Simulation summary

Within r²SCAN0, Ba₄ZrO₆ (No. 167) is found to have a calculated band gap of 5.52 eV.

B3As2P (Cc) was studied in DFT-HSE06, where its calculated band gap equals 1.83 eV.

Pd8Au7In3 (Amm2) was studied in r²SCAN+rVV10, where its calculated band gap equals 0.00 eV.

Within HSE06+D3, Ge₂P₂Se₆ (No. 7) is found to have a calculated band gap of 2.18 eV.

La₄PdO₇ (No. 12) was studied in DFT-HSE06, where its calculated band gap equals 2.22 eV.

Within DFT-HSE06, Cu₄Mg₄NiO₉ (No. 8) is found to have a calculated band gap of 3.32 eV.

Within HSE06 with spin-orbit coupling, MgSnBi₂ (No. 122) is found to have a calculated band gap of 0.00 eV.

Within DFT-HSE06, Cu₄SiS₄ (No. 62) is found to have a calculated band gap of 2.13 eV.